Crystal & Space group & Functional & Mixing energy relative to MgO and ZnO in the Pm-3n structure [meV/atom] \\
\hline
MgZn5O6 & P-4m2, No. 115 & rigid-ion Morse (force field) & 0.208 \\